First-principles data

| crystal | case | theory | remark | anisotropic component (A∥ − A_iso)/2 of the ⁹¹Zr hyperfine tensor [MHz] |
|---|---|---|---|---|
| m-ZrO₂ | Si-Si pair (Si_Zr–Si_Zr), charge -1, spin 1/2, about C1 symmetry, nucleus: Zr with 7 O at 2.03 to 2.31 Å, 5.79 Å from the atom with the most spin | HSE06 | hardly checked against measurements for such a metal; this charge is never the stable one; the orbital term is left out, and may be large; the isotropic part lacks core polarization | 0.57 |